{"formula": "CsPrZnTe3", "sg": "Cmcm", "xc": "HSE06+D3", "formation energy per atom [eV per atom]": -1.28}